ZnHgCd2Te4 in P3m1, No. 156; r²SCAN (remark: without LO-TO splitting); highest Γ-point phonon frequency: 177 1/cm
Mn3Mg3Se4Te2 in P3m1, No. 156; r²SCAN (remark: not the ground state; without LO-TO splitting); highest Γ-point phonon frequency: 308 1/cm